VH4O2Cl2 (C2/m, No. 12), neutral Cl interstitial, cell size N_atoms = 45 by PBEsol (remark: not the ground state; doubtful: the cell isn't fully relaxed) => total spin moment ms of the cell 14 μB, largest single-site spin moment (m_max) 2.171 μB